Crystal  Symmetry  Case  Functional  Remark  Density of states within about 0.4 eV of the Fermi level [states/eV per atom]
Ta2TiC3  P-3m1  neutral vacant C site (Va_C) (site 3 of 4), 48-atom supercell  r²SCAN  -  0.298
MnCo2Al  Fm-3m  Zr substituting for Co, 1 in 16  GGA-PBEsol  doubtful: two programs disagree under PBEsol  0.669
Mg3Y3CuZnGa  P3  neutral vacant Y site (Va_Y), 27-atom supercell  WC  -  0.798
In2Al2NAs3  Amm2  neutral vacant In site (Va_In) (next to 2 As and 2 N), 32-atom supercell  GGA-PBEsol  -  0.335